Simulation summary

Calculations on the BC(a) → B(a) + C(a) step on the TaSi2(10-12) slab terminated by Si with r²SCAN+rVV10//rev-vdW-DF2 (remark: not checked against measurements; the surface itself rearranges) yield a reaction energy (each species adsorbed separately) of 0.54 eV. With hybrid DFT (HSE06), we obtain for Sb on Sn's site beside a vacancy of S in free-standing monolayer 1T-SnS2 (remark: not checked against measurements) a binding energy (positive if they attract) (between neutral defects) of 0.79 eV. Calculations on the second TS of NH3-promoted hydrolytic Si–N bond scission in aqueous Si(OH)3-NHSiH3 (a molecular model of silicon nitride) (3 further explicit waters, etchant at 1 mol/L, associative path; at this point: H transfer) with B3LYP-D4/C-PCM yield a Si-N distance (bond to the leaving group) of 1.738 Å and a magnitude of the imaginary frequency of 562 cm-1. Calculations on planar-constrained hexagonal h-AlN with 25% of the cations replaced by In (cell and ions relaxed to zero stress, single Al36In12N48 SQS cell) with r²SCAN+rVV10 (remark: not checked against measurements) yield a lattice constant a of 3.390 Å and a lattice constant c of 4.412 Å. Calculations on the gas-phase dissociation CHF2O⁻ → COF2 + H⁻ (parent molecule: difluoromethoxy radical) with ωB97M-V//ωB97X-D3(BJ) (remark: not checked against measurements) yield a dissociation energy at 0 K of 3.12 eV. Calculations on the band of the skeletal bend at N bonded to two C and Hf (mixed with the skeletal bend at Hf bonded to four N and Si; one mode per cell) at the reacting site after the step Hf(NEtMe)4 → Hf(NEtMe)3* + NEtMe* on pristine (0001) face of beta-Si3N4 (cell area 1.5 nm²) with r²SCAN+rVV10 (remark: the product may have lower forms) yield a share of the named motion in the band of 40 %. Calculations on Si dopant at the coincidence-site-lattice interface between Cu(111) and two stacked graphene sheets (1 solute per 0.66 nm², 12:13 surface-cell coincidence, twist 16.1°, graphene strain -1.5% and -1.5%) with RPBE+D4 (remark: the same calculation in r2SCAN missed its lab check; an idealized interface, with no sites tried inside the graphene) yield a Rice-Wang change in the work of separation per solute atom (negative if embrittling) (solute on the graphene fracture surface) of 5.02 eV. With RPBE//rev-vdW-DF2, we obtain for adsorbed HF + adsorbed O → adsorbed OH + adsorbed F over Cu(111) (remark: not checked against measurements) a reaction energy (each species adsorbed separately) of -0.46 eV. Calculations on MoCl5 adsorbed on a full inhibitor layer of HCOOH (bound by HCOOH → CHO2* + ½ H2; 7.4 per nm²), less one molecule per cell, on bare W(110) (1.48 nm² cell) with r²SCAN+rVV10 yield a shortest distance from the molecule's Cl to the surface's W of 2.46 Å, a height of the precursor's Mo above the undisturbed layer's top heavy atom of 2.5 Å and a net Bader charge of the adsorbed molecule of -0.76 e. Calculations on AlB2-type NbB2 (geometry optimized at the r²SCAN level) with r²SCAN + Boltzmann transport with a constant mean free path (remark: not checked against measurements) yield a transverse orbital magnetoresistance Δρ/ρ (averaged over three axes, with field times mean free path at 100 T nm) of 1.0 %, a transverse orbital magnetoresistance Δρ/ρ (averaged over three axes, with field times mean free path at 1000 T nm) of 24 %, a longitudinal orbital magnetoresistance Δρ/ρ (averaged over three axes, with field times mean free path at 100 T nm) of 0.41 % and a longitudinal orbital magnetoresistance Δρ/ρ (averaged over three axes, with field times mean free path at 1000 T nm) of 13 %. Calculations on interstitial cobalt in YAl3N4 (Cm) (ordered alloy, chemical potentials referenced to the elemental phases) with hybrid DFT (HSE06) (remark: a lower state may be missing; a hybrid suits this metal reservoir poorly; not checked against measurements) yield a formation energy with Fermi level at valence band top (charge -1) of 5.94 eV. With HSE06 + Boltzmann transport with a constant relaxation time, we obtain for Hf5ZnSb3 (P63/mcm) (r2SCAN structure) (remark: the same calculation in r2SCAN missed its lab check on Hall coefficients for a constant mean free path) an ordinary weak-field Hall coefficient at 295 K (negative if electron-like) (field along a) of 7.26 ×10⁻¹⁰ m³/C, an ordinary weak-field Hall coefficient at 295 K (negative if electron-like) (field along c) of -17.3 ×10⁻¹⁰ m³/C and an ordinary weak-field Hall coefficient at 295 K (negative if electron-like) (averaged over directions) of -0.944 ×10⁻¹⁰ m³/C. Calculations on MoO(C6H6)(a) → Mo(C6H6)(a) + O(a) on the Mo(111) facet with r²SCAN+rVV10//rev-vdW-DF2 (remark: this method puts whole depositions too far uphill) yield a reaction energy (each species adsorbed separately) of 0.01 eV. Calculations on an O vacancy (charge +1; the missing O was bonded to 2 In and 2 Zn; nearest metals Zn at 1.7 Å, In at 2.1 Å, In at 2.2 Å, Zn at 2.9 Å and Zn at 3.4 Å) in amorphous mixed oxide of indium, gallium and zinc in the atomic proportions 5:1:3 with hybrid DFT (HSE06) (remark: not checked against measurements; a learned potential made the glass; the structure isn't a minimum in HSE06; it may ionize in a larger cell) yield an energy relative to the mean of the two neighbouring charge states (positive if this form is never stable) of 0.79 eV. Calculations on the 12 O atoms (those within 4 Å of the defect) at interstitial H (charge -1; as H on metal; nearest metals Ga at 1.6 Å, In at 2.5 Å, Ga at 3.0 Å, Ga at 3.2 Å and Ga at 3.5 Å) in a-InGaO (In:Ga = 1:5) with DFT (r2SCAN) (remark: not checked against measurements; a learned potential made the glass; usually not the lowest form at this charge; without the cell's charged background, about 0.2 eV higher per unit of positive charge) yield a mean initial-state O 1s binding-energy shift (relative to the same atoms without the defect) of -0.18 eV. With r²SCAN+rVV10, we obtain for the reaction OH(surface) + HCl(g) → Cl(surface) + H2O(g) on hydroxylated anatase TiO2(001), with 4.7 terminal OH per nm², after replacing 0.8 OH per nm² by Cl (1.28 nm² surface cell) (remark: not checked against measurements; a rebuilt layer, which a real surface needn't reach) a mean reaction energy (from zero up to this coverage) of -0.08 eV.